Computed values

At the vdW-DF-C09 level, ZrPtS4 (space group P2/m) (remark: doubtful: it includes the strain energy of another functional's geometry) shows a formation energy of -1.13 eV/atom.